Computed values

At the r2SCAN with HSE06 band edges level, Ni vacancy in YNiSb (F-43m) (in the growth that favours it most) shows a formation energy with Fermi level in mid gap of 0.15 eV.
According to hybrid DFT (HSE06), F incorporated on the Se sublattice (F_Se) in Cu2ZnGeSe2S2 (Pmn21) has a transition level above valence band (+1/-1) of 0.91 eV and a transition level below conduction band (+1/-1) of 0.54 eV.
According to DFT (r2SCAN), the (011) surface of Ba3Si2B6O16 (P-1) (ending in O over BO2, from the bulk band edges) has an electron affinity of 0.65 eV.
At the r2SCAN with HSE06 band edges level, Si incorporated on the P sublattice (Si_P) in anti-bixbyite magnesium phosphide (8a position (0, 0, 0), optimal growth conditions for forming this defect) shows a formation energy with Fermi level in mid gap of 1.50 eV.